Computed values

1. amorphous indium zinc oxide with an atomic In:Zn ratio of 1:5, Zn atom (bonded to 4 O; 2.91 Å from the defect) at an O vacancy holding two H (charge 0; as two H on metals; the missing O was bonded to 2 In and 2 Zn; nearest metals Zn at 2.1 Å, Zn at 2.1 Å, In at 2.2 Å, In at 2.8 Å and Zn at 3.2 Å): HSE06 on r2SCAN geometries (remark: such values missed their lab check; a learned potential made the glass) zinc-67 quadrupolar coupling C_Q 15.3 MHz
2. amorphous In-Ga-Zn oxide (In:Ga:Zn = 1:3:6), Zn atom (bonded to 4 O; 3.44 Å from the defect) at interstitial H (charge -1; as H on metal; nearest metals Zn at 1.7 Å, Zn at 1.9 Å, Zn at 2.0 Å, Zn at 3.1 Å and Zn at 3.4 Å): DFT (r2SCAN) (remark: such values missed their lab check; a learned potential made the glass; usually not the lowest form at this charge; includes a lasting rearrangement of the glass; the sign means little, as η is near 1) zinc-67 quadrupolar coupling C_Q -19.9 MHz, EFG asymmetry parameter η 0.90
3. amorphous indium zinc oxide with an atomic In:Zn ratio of 1:1, Zn atom (bonded to 5 O at 2.04 to 2.18 Å), defect-free quenched configuration #5: r2SCAN with semicore states (remark: such values missed their lab check; a learned potential made the glass) zinc-67 quadrupolar coupling C_Q -11.1 MHz
4. amorphous gallium zinc oxide with an atomic Ga:Zn ratio of 2:1, Zn atom (bonded to 3 O; to 4 O without the defect; 2.36 Å from the defect) at interstitial H (charge -1; as H on metal; nearest metals Ga at 1.5 Å, Zn at 2.4 Å, Ga at 2.5 Å, Ga at 2.9 Å and Ga at 3.3 Å): HSE06 on r2SCAN geometries (remark: such values missed their lab check; a learned potential made the glass; usually not the lowest form at this charge) zinc-67 quadrupolar coupling C_Q 56.2 MHz
5. non-crystalline InGaZnO₄ formed by cooling at 270 kelvin per picosecond, Zn atom (bonded to 4 O; to 5 O without the defect; 2.36 Å from the defect) at an O vacancy with one H 3.5 Å away (charge -1; as H on metal; the missing O was bonded to 1 In and 3 Zn; the metals nearest to the vacant site are In at 1.6 Å, In at 1.8 Å, Zn at 2.0 Å, Zn at 3.6 Å and In at 3.9 Å): LAK on r2SCAN geometries (remark: such values missed their lab check; a learned potential made the glass; metals trap two of the electrons, and in HSE06 such forms are almost never as stable as charge +1; includes a lasting rearrangement of the glass) zinc-67 quadrupolar coupling C_Q 25.7 MHz
6. amorphous indium zinc oxide with an atomic In:Zn ratio of 1:2, Zn atom (bonded to 4 O at 1.93 to 2.02 Å), defect-free quenched configuration #4: LAK on r2SCAN geometries (remark: such values missed their lab check; a learned potential made the glass) zinc-67 quadrupolar coupling C_Q 13.7 MHz
7. amorphous gallium zinc oxide with an atomic Ga:Zn ratio of 1:2, Zn atom (bonded to 4 O; 3.38 Å from the defect) at interstitial H (charge -1; as H on metal; nearest metals Zn at 1.7 Å, Ga at 1.8 Å, Ga at 2.7 Å, Zn at 2.8 Å and Zn at 3.0 Å): LAK on r2SCAN geometries (remark: such values missed their lab check; a learned potential made the glass; usually not the lowest form at this charge; includes a lasting rearrangement of the glass) zinc-67 quadrupolar coupling C_Q 15.1 MHz
8. amorphous gallium zinc oxide with an atomic Ga:Zn ratio of 1:5, Zn atom (bonded to 5 O; 2.82 Å from the defect) at interstitial H (charge -1; as a hydroxyl; nearest metals Zn at 2.3 Å, Zn at 2.3 Å, Zn at 2.4 Å, Zn at 2.4 Å and Zn at 2.5 Å): LAK on r2SCAN geometries (remark: such values missed their lab check; a learned potential made the glass; it may ionize in a larger cell; metals trap two of the electrons, and in HSE06 such forms are almost never as stable as charge +1; includes a lasting rearrangement of the glass) zinc-67 quadrupolar coupling C_Q -12.9 MHz
9. amorphous 1:3:2 indium-gallium-zinc oxide, Zn atom (bonded to 4 O; 3.67 Å from the defect) at an O vacancy with one H 2.5 Å away (charge -1; as H on metal; the missing O was bonded to 2 In, 1 Ga and 1 Zn; the metals nearest to the vacant site are In at 1.8 Å, In at 1.9 Å, Ga at 2.3 Å, Zn at 2.5 Å and Zn at 3.7 Å): HSE06 on r2SCAN geometries (remark: such values missed their lab check; a learned potential made the glass; metals trap two of the electrons, and in HSE06 such forms are almost never as stable as charge +1) zinc-67 quadrupolar coupling C_Q 22.1 MHz
10. amorphous gallium zinc oxide with an atomic Ga:Zn ratio of 1:1, Zn atom (bonded to 3 O; to 4 O without the defect; 3.99 Å from the defect) at an O vacancy (charge +2; the missing O was bonded to 2 Ga and 1 Zn; nearest metals Ga at 1.7 Å, Ga at 2.0 Å, Zn at 2.3 Å, Ga at 2.6 Å and Ga at 2.7 Å): HSE06 on r2SCAN geometries (remark: such values missed their lab check; a learned potential made the glass) zinc-67 quadrupolar coupling C_Q 47.7 MHz
11. amorphous In-Zn oxide (In:Zn = 1:3), Zn atom (bonded to 4 O at 1.91 to 2.04 Å), defect-free, quenched sample 6: LAK on r2SCAN geometries (remark: such values missed their lab check; a learned potential made the glass) zinc-67 quadrupolar coupling C_Q -10.3 MHz
12. amorphous 1:1:4 indium-gallium-zinc oxide, Zn atom (neighbours O at 1.96, 1.97 and 2.04 Å; H at 1.59 Å; nearest metal Zn at 3.02 Å; 1.59 Å from the defect) at interstitial H (charge -1; as H on metal; nearest metals Zn at 1.6 Å, Ga at 2.2 Å, Ga at 2.6 Å, Ga at 3.0 Å and Zn at 3.1 Å): LAK on r2SCAN geometries (remark: such values missed their lab check; a learned potential made the glass; usually not the lowest form at this charge; includes a lasting rearrangement of the glass) zinc-67 quadrupolar coupling C_Q -20.1 MHz, EFG asymmetry parameter η 0.29
13. amorphous 1:1:2 indium-gallium-zinc oxide, Zn atom (bonded to 4 O; 2.24 Å from the defect) at an O vacancy (charge +2; the missing O was bonded to 4 Zn; nearest metals Zn at 1.9 Å, Zn at 2.2 Å, Zn at 2.4 Å, Zn at 2.7 Å and Zn at 2.9 Å): DFT (r2SCAN) (remark: such values missed their lab check; a learned potential made the glass) zinc-67 quadrupolar coupling C_Q 28.1 MHz, EFG asymmetry parameter η 0.67
14. amorphous indium zinc oxide with an atomic In:Zn ratio of 5:1, Zn atom (bonded to 4 O; 3.56 Å from the defect) at an O vacancy holding two H (charge 0; as two H on metals; the missing O was bonded to 2 In and 1 Zn; nearest metals Zn at 1.9 Å, In at 2.2 Å, In at 2.4 Å, Zn at 3.2 Å and In at 3.4 Å): LAK on r2SCAN geometries (remark: such values missed their lab check; a learned potential made the glass; the structure isn't a minimum in HSE06) zinc-67 quadrupolar coupling C_Q -15.3 MHz